Relaxed structures from a DFT study of Al(C2H5)Cl2 adsorbed on Al/Cu-terminated θ-CuAl2(101)

They can include metastable forms and reference structures, such as a clean host or a free molecule. Learned potentials proposed many of the starting structures, and made any amorphous part.

A slab (Al49C2Cl2Cu24H5), relaxed in rev-vdW-DF2 with the first 30 atoms held:
82
Lattice="12.0884 0 0 -3.0221 11.6434 0 0 0 25" pbc="T T F"
Al 3.979 2.763 6
Al 10.023 2.763 6
Al 0.957 6.644 6
Al 7.001 6.644 6
Al -2.065 10.525 6
Al 3.979 10.525 6
Cu 0 1.254 6.348
Cu 6.044 1.254 6.348
Cu 3.022 5.135 6.348
Cu 9.066 5.135 6.348
Cu 0 9.016 6.348
Cu 6.044 9.016 6.348
Al 0.957 3.626 6.696
Al 7.001 3.626 6.696
Al 3.979 7.507 6.696
Al 10.023 7.507 6.696
Al 0.957 11.388 6.696
Al 7.001 11.388 6.696
Al 2.065 1.235 7.896
Al 8.11 1.235 7.896
Al -0.957 5.116 7.896
Al 5.088 5.116 7.896
Al 2.065 8.997 7.896
Al 8.11 8.997 7.896
Cu 3.022 3.607 8.244
Cu 9.066 3.607 8.244
Cu 0 7.488 8.244
Cu 6.044 7.488 8.244
Cu 3.022 11.369 8.244
Cu 9.066 11.369 8.244
Al 5.06 2.074 8.576
Al 11.113 2.08 8.588
Al 2.042 5.952 8.59
Al 8.073 5.96 8.593
Al -0.98 9.845 8.59
Al 5.077 9.857 8.588
Al 7.018 3.547 9.709
Al 10.019 7.445 9.745
Al 3.957 7.494 9.702
Al 0.971 11.332 9.75
Al 0.967 3.555 9.762
Al 7.019 11.33 9.75
Cu 9.055 2.035 10.142
Cu -0.031 5.919 10.144
Cu 3.009 9.819 10.139
Cu 9.047 9.797 10.141
Cu 3.005 2.028 10.151
Cu 6.009 5.945 10.19
Al 0.963 0.481 10.508
Al 7.022 0.472 10.519
Al 3.982 4.343 10.52
Al 10.034 4.356 10.504
Al 0.95 8.265 10.481
Al 6.967 8.287 10.532
Al 5.047 1.953 11.646
Al 2.005 5.883 11.609
Al 8.079 5.87 11.615
Al 11.09 1.989 11.657
Al -1.022 9.745 11.666
Al 5.008 9.766 11.754
Cu 6.092 4.239 11.942
Cu 3.039 0.406 12.04
Cu 9.105 0.422 12.021
Cu 0.021 4.3 12.027
Cu 3.004 8.205 11.996
Cu 9.074 8.18 12.025
Al 1.654 2.499 12.35
Al -1.373 6.393 12.334
Al 4.67 6.457 12.251
Al 1.635 10.244 12.343
Al 7.725 10.288 12.342
Al 7.721 2.488 12.351
Al 3.493 8.315 14.362
Cl 5.116 6.46 14.488
H 0.817 6.596 14.572
Cl 4.792 10.005 14.842
H 2.096 5.647 15.349
C 1.428 6.513 15.488
C 2.21 7.801 15.761
H 1.52 8.651 15.904
H 0.737 6.262 16.309
H 2.789 7.715 16.698

A slab (Al49C2Cl2Cu24H5), relaxed in rev-vdW-DF2 with the first 30 atoms held:
82
Lattice="12.0884 0 0 -3.0221 11.6434 0 0 0 25" pbc="T T F"
Al 3.979 2.763 6
Al 10.023 2.763 6
Al 0.957 6.644 6
Al 7.001 6.644 6
Al -2.065 10.525 6
Al 3.979 10.525 6
Cu 0 1.254 6.348
Cu 6.044 1.254 6.348
Cu 3.022 5.135 6.348
Cu 9.066 5.135 6.348
Cu 0 9.016 6.348
Cu 6.044 9.016 6.348
Al 0.957 3.626 6.696
Al 7.001 3.626 6.696
Al 3.979 7.507 6.696
Al 10.023 7.507 6.696
Al 0.957 11.388 6.696
Al 7.001 11.388 6.696
Al 2.065 1.235 7.896
Al 8.11 1.235 7.896
Al -0.957 5.116 7.896
Al 5.088 5.116 7.896
Al 2.065 8.997 7.896
Al 8.11 8.997 7.896
Cu 3.022 3.607 8.244
Cu 9.066 3.607 8.244
Cu 0 7.488 8.244
Cu 6.044 7.488 8.244
Cu 3.022 11.369 8.244
Cu 9.066 11.369 8.244
Al 5.059 2.077 8.578
Al 11.108 2.079 8.584
Al 2.037 5.947 8.598
Al 8.079 5.961 8.59
Al -0.976 9.846 8.588
Al 5.079 9.862 8.572
Al 7.015 3.544 9.71
Al 10.033 7.441 9.747
Al 3.954 7.495 9.679
Al 0.964 11.343 9.74
Al 0.963 3.555 9.752
Al 7.017 11.331 9.759
Cu 9.048 2.03 10.147
Cu 2.997 9.824 10.118
Cu 9.055 9.799 10.144
Cu 3.002 2.043 10.152
Cu 0.005 5.92 10.185
Cu 6.006 5.927 10.165
Al 0.972 0.478 10.502
Al 7.002 0.494 10.504
Al 10.025 4.352 10.495
Al 0.976 8.235 10.495
Al 7.008 8.262 10.499
Al 3.891 4.401 10.589
Al 5.035 1.974 11.638
Al 8.073 5.868 11.611
Al 5.043 9.768 11.621
Al 11.075 1.955 11.656
Al -1.005 9.734 11.652
Cu 6.074 4.248 11.938
Al 1.957 5.912 11.891
Cu 3.041 0.405 12.034
Cu 9.079 0.41 12.035
Cu -0.023 4.256 12.01
Cu 3.051 8.248 11.97
Cu 9.079 8.181 12.025
Al 4.763 6.544 12.214
Al 1.641 2.486 12.344
Al -1.39 6.381 12.329
Al 1.645 10.25 12.322
Al 7.71 10.275 12.345
Al 7.703 2.487 12.353
Al 3.092 7.839 14.317
Cl 1.647 6.135 14.544
Cl 5.145 6.552 14.488
H 3.816 10.869 14.73
H 5.152 9.945 15.437
C 4.114 10.272 15.61
C 3.171 9.082 15.835
H 2.142 9.435 16.029
H 4.127 10.958 16.472
H 3.473 8.508 16.728

A slab (Al49C2Cl2Cu24H5), relaxed in rev-vdW-DF2 with the first 30 atoms held:
82
Lattice="12.0884 0 0 -3.0221 11.6434 0 0 0 25" pbc="T T F"
Al 3.979 2.763 6
Al 10.023 2.763 6
Al 0.957 6.644 6
Al 7.001 6.644 6
Al -2.065 10.525 6
Al 3.979 10.525 6
Cu 0 1.254 6.348
Cu 6.044 1.254 6.348
Cu 3.022 5.135 6.348
Cu 9.066 5.135 6.348
Cu 0 9.016 6.348
Cu 6.044 9.016 6.348
Al 0.957 3.626 6.696
Al 7.001 3.626 6.696
Al 3.979 7.507 6.696
Al 10.023 7.507 6.696
Al 0.957 11.388 6.696
Al 7.001 11.388 6.696
Al 2.065 1.235 7.896
Al 8.11 1.235 7.896
Al -0.957 5.116 7.896
Al 5.088 5.116 7.896
Al 2.065 8.997 7.896
Al 8.11 8.997 7.896
Cu 3.022 3.607 8.244
Cu 9.066 3.607 8.244
Cu 0 7.488 8.244
Cu 6.044 7.488 8.244
Cu 3.022 11.369 8.244
Cu 9.066 11.369 8.244
Al 5.059 2.077 8.578
Al 11.108 2.08 8.584
Al 2.037 5.948 8.598
Al 8.079 5.961 8.589
Al -0.975 9.846 8.588
Al 5.079 9.862 8.572
Al 7.015 3.543 9.71
Al 10.033 7.441 9.747
Al 3.954 7.495 9.679
Al 0.964 11.343 9.74
Al 0.964 3.555 9.752
Al 7.017 11.331 9.759
Cu 9.048 2.03 10.147
Cu 2.998 9.824 10.118
Cu 9.055 9.799 10.144
Cu 3.002 2.042 10.152
Cu 0.005 5.92 10.185
Cu 6.006 5.927 10.165
Al 0.972 0.478 10.502
Al 7.002 0.494 10.504
Al 10.025 4.352 10.495
Al 0.977 8.235 10.495
Al 7.008 8.262 10.499
Al 3.891 4.4 10.588
Al 5.035 1.973 11.638
Al 8.073 5.868 11.61
Al 5.043 9.768 11.621
Al 11.075 1.955 11.656
Al -1.005 9.734 11.652
Cu 6.075 4.247 11.937
Al 1.956 5.913 11.891
Cu 3.041 0.405 12.034
Cu 9.079 0.41 12.035
Cu -0.023 4.256 12.01
Cu 3.052 8.248 11.971
Cu 9.079 8.181 12.024
Al 4.76 6.541 12.213
Al 1.641 2.486 12.344
Al -1.39 6.381 12.329
Al 1.646 10.25 12.323
Al 7.71 10.275 12.345
Al 7.703 2.486 12.353
Al 3.094 7.837 14.318
Cl 1.64 6.142 14.546
Cl 5.14 6.537 14.487
H 3.909 10.842 14.747
H 5.204 9.874 15.471
C 4.175 10.234 15.629
C 3.19 9.076 15.839
H 2.171 9.462 16.019
H 4.198 10.917 16.493
H 3.461 8.49 16.735

A slab (Al49C2Cl2Cu24H5), relaxed in rev-vdW-DF2 with the first 30 atoms held:
82
Lattice="12.0884 0 0 -3.0221 11.6434 0 0 0 25" pbc="T T F"
Al 3.979 2.763 6
Al 10.023 2.763 6
Al 0.957 6.644 6
Al 7.001 6.644 6
Al -2.065 10.525 6
Al 3.979 10.525 6
Cu 0 1.254 6.348
Cu 6.044 1.254 6.348
Cu 3.022 5.135 6.348
Cu 9.066 5.135 6.348
Cu 0 9.016 6.348
Cu 6.044 9.016 6.348
Al 0.957 3.626 6.696
Al 7.001 3.626 6.696
Al 3.979 7.507 6.696
Al 10.023 7.507 6.696
Al 0.957 11.388 6.696
Al 7.001 11.388 6.696
Al 2.065 1.235 7.896
Al 8.11 1.235 7.896
Al -0.957 5.116 7.896
Al 5.088 5.116 7.896
Al 2.065 8.997 7.896
Al 8.11 8.997 7.896
Cu 3.022 3.607 8.244
Cu 9.066 3.607 8.244
Cu 0 7.488 8.244
Cu 6.044 7.488 8.244
Cu 3.022 11.369 8.244
Cu 9.066 11.369 8.244
Al 5.061 2.075 8.576
Al 11.113 2.08 8.591
Al 2.042 5.951 8.59
Al 8.075 5.961 8.594
Al -0.981 9.844 8.591
Al 5.08 9.859 8.586
Al 7.019 3.546 9.71
Al 3.958 7.493 9.697
Al 0.969 11.333 9.746
Al 0.968 3.557 9.766
Al 10.022 7.444 9.75
Al 7.02 11.331 9.757
Cu 9.055 2.034 10.147
Cu -0.03 5.918 10.142
Cu 3.008 9.82 10.131
Cu 9.046 9.798 10.144
Cu 3.005 2.029 10.151
Cu 6.012 5.943 10.189
Al 0.962 0.483 10.508
Al 7.02 0.475 10.517
Al 3.982 4.346 10.521
Al 10.039 4.356 10.508
Al 0.948 8.266 10.479
Al 6.978 8.279 10.525
Al 5.045 1.954 11.649
Al 2.004 5.885 11.613
Al 8.085 5.87 11.618
Al 11.089 1.99 11.659
Al -1.02 9.748 11.661
Al 5.009 9.759 11.727
Cu 6.094 4.24 11.944
Cu 3.041 0.406 12.039
Cu 9.1 0.415 12.028
Cu 0.027 4.305 12.038
Cu 3.006 8.206 11.982
Cu 9.08 8.178 12.028
Al 4.677 6.465 12.248
Al -1.359 6.396 12.348
Al 1.642 10.247 12.338
Al 1.655 2.497 12.351
Al 7.718 2.485 12.354
Al 7.71 10.271 12.352
Al 3.419 8.242 14.366
Cl 5.093 6.456 14.495
H 0.262 8.481 14.647
Cl 4.607 9.965 14.964
H 1.791 6.562 15.334
C 2.03 7.606 15.607
C 0.755 8.457 15.635
H 0.964 9.501 15.917
H 0.013 8.069 16.351
H 2.49 7.565 16.611
